Computed values

Formula; Case; Functional; Remark; Result
N adsorbed on clean Ge(100)-p(2×2) with tilted dimers, 3.1 atoms/nm²; reaction 1/2 N2(g) → N(surface), 1.28 nm² surface cell; RPBE//r²SCAN+rVV10; "r2SCAN+rVV10 missed its lab check on metals; a rebuilt layer, which a real surface needn't reach"; "mean reaction energy between zero coverage and this coverage 0.48 eV; mean differential reaction energy over the coverage step from 1.6 per nm² to this coverage 0.38 eV"
initially bare GaAs(110), after adsorbing 17.7 Cl per nm²; reaction Cl(g) → Cl(surface), 1.35 nm² cell; RPBE//r²SCAN+rVV10; "r2SCAN+rVV10 missed its lab check on metals; a rebuilt layer, which a real surface needn't reach"; mean reaction energy between zero coverage and this coverage -2.39 eV
AlN(10-10), with one OH on each top Al and one H on each top N, after replacing 2.2 OH per nm² by Cl; reaction OH(surface) + HCl(g) → Cl(surface) + H2O(g), 0.93 nm² cell; r²SCAN+rVV10; "not checked against measurements; the starting surface has a lower form"; "mean reaction energy between zero coverage and this coverage -0.17 eV; mean differential reaction energy over the coverage step from 1.1 per nm² to this coverage -0.14 eV"
initially clean Mo(100) after adsorption of 5.1 S atoms per nm²; reaction 1/2 S2(g) → S(surface), 0.79 nm² surface cell; rev-vdW-DF2//r²SCAN+rVV10; "r2SCAN+rVV10 missed its lab check; r2SCAN+rVV10's magnetism here may be an artefact"; "mean reaction energy between zero coverage and this coverage -4.30 eV; mean differential reaction energy over the coverage step from 2.5 per nm² to this coverage -4.24 eV"
free-OH-terminated a-SiO2 with 4.1 HF/nm² adsorbed (rearranged structure); reaction HF(g) → HF(surface, split or whole), 1.45 nm² surface cell; RPBE//r²SCAN+rVV10; "not checked against measurements; a rebuilt layer, which a real surface needn't reach; its edge-sharing tetrahedra may be unusually reactive; one patch of a glass that a learned potential made"; "mean reaction energy between zero coverage and this coverage -1.13 eV; mean differential reaction energy over the coverage step from 2.8 per nm² to this coverage -0.62 eV"
rearranged F-bearing amorphous Al2O3 surface at an adsorbed HF coverage of 7.2 nm⁻²; reaction HF(g) → HF(surface, split or whole), 1.11 nm² surface cell; HSE06//r²SCAN+rVV10; "not checked against measurements; a rebuilt layer, which a real surface needn't reach; one patch of a glass that a learned potential made"; "mean reaction energy between zero coverage and this coverage -1.14 eV; mean differential reaction energy over the coverage step from 5.4 per nm² to this coverage -1.02 eV"
initially clean Cu(100) after adsorption of 3.9 O atoms per nm²; reaction H2O(g) → O(surface) + H2(g), 1.01 nm² surface cell; RPBE//r²SCAN+rVV10; r2SCAN+rVV10 missed its lab check; mean reaction energy between zero coverage and this coverage 0.78 eV
monolayer H-terminated Si(110) (one H per top Si atom) after adsorbing 0.8 HCl molecules per nm²; reaction HCl(g) → HCl(surface, split or whole), 1.25 nm² surface cell; RPBE//r²SCAN+rVV10; "r2SCAN+rVV10 missed its lab check on metals; a rebuilt layer, which a real surface needn't reach"; mean reaction energy between zero coverage and this coverage -0.01 eV
initially bare InP(110), after adsorbing 4.1 Cl per nm²; reaction HCl(g) → Cl(surface) + 1/2 H2(g), 1.47 nm² cell; rev-vdW-DF2//r²SCAN+rVV10; "r2SCAN+rVV10 missed its lab check on metals; a rebuilt layer, which a real surface needn't reach"; mean reaction energy between zero coverage and this coverage -0.99 eV
initially bare W(110), after adsorbing 4.7 O per nm²; reaction O(g) → O(surface), 0.85 nm² cell; RPBE//r²SCAN+rVV10; r2SCAN+rVV10 missed its lab check; mean reaction energy between zero coverage and this coverage -6.74 eV
initially bare Si0.5Ge0.5(100), with buckled dimers (p(2×2)), after adsorbing 3.3 F per nm²; reaction 1/2 F2(g) → F(surface), 1.23 nm² surface cell; RPA@PBEsol//r²SCAN+rVV10; "r2SCAN+rVV10 missed its lab check on metals; one random arrangement of the alloy"; mean reaction energy between zero coverage and this coverage -4.45 eV
initially bare bixbyite In2O3(111), after replacing 6.8 O per nm² by 2 F each; reaction O(surface) + 2 HF(g) → 2 F(surface) + H2O(g), 1.78 nm² cell; RPBE//r²SCAN+rVV10; "not checked against measurements; a rebuilt layer, which a real surface needn't reach"; "mean reaction energy between zero coverage and this coverage -1.03 eV; mean differential reaction energy over the coverage step from 5.1 per nm² to this coverage -0.83 eV"